DFT results

crystal & symmetry & functional & remark & ΔE$_{mix}$ vs. P63/mmc TaW$_2$ and P63/mmc ZrW$_2$ [meV atom⁻¹] \\
\hline
ZrTaW$_4$ & P6$_3$mc & LDA (VWN) & doubtful: it includes the strain energy of another functional's geometry & -5.761 \\
Zr$_3$TaW$_8$ & P3m1 & r2SCAN+SOC & doubtful: it includes the strain energy of another functional's geometry & -5.198 \\